DFT results

Task: estimate the SevenNet-0 (machine-learned potential) result for the (010) Ba6F2NO3 surface in C2/m, No. 12 (5.9 Å thick).
Answer: surface energy per unit area 0.32 J/m2

Q: What does HSE06 give for Sc4BBi2 in I4/mmm (remark: doubtful: it includes the strain energy of another functional's geometry)?
A: The formation energy from the elements is -0.76 eV/atom.